Computed values

LDA run on ordered Al0.5In1.5O3 (R3) finished: mean electronic dielectric constant ε_∞ = 4.464, polarization-averaged long-wavelength refractive index = 2.113